Simulation summary

Ge4SSe3 [P-1, triclinic], F substitutional on Se (F_Se), alloy with ordered site occupancy, 2i crystallographic site with 3 adjacent germanium atoms, 2.57 Å away on average | DD-RSH-CAM | shortest F–Ge separation, defect charge +1: 1.81 Å | F dopant offset from the lattice site at q = +1: 0.64 Å | shortest F–Ge separation, defect charge -1: 1.80 Å | F dopant offset from the lattice site at q = -1: 1.04 Å
cristobalite-like GeSe2 [I-42d], F on Se's site | DD-RSH-CAM | shortest F–Ge separation, defect charge +1: 1.98 Å | F dopant offset from the lattice site at q = +1: 0.99 Å | shortest F–Ge separation, defect charge 0: 1.73 Å | F dopant offset from the lattice site at q = 0: 0.90 Å | shortest F–Ge separation, defect charge -1: 1.72 Å | F dopant offset from the lattice site at q = -1: 1.11 Å
rutile GeO2 [P42/mnm], F on O's site | HSE06 hybrid DFT | shortest F–Ge separation, defect charge +1: 2.01 Å | F dopant offset from the lattice site at q = +1: 0.02 Å
diamond-cubic Ge [Fd-3m], interstitial F | HSE06 hybrid DFT | shortest F–Ge separation, defect charge +1: 1.91 Å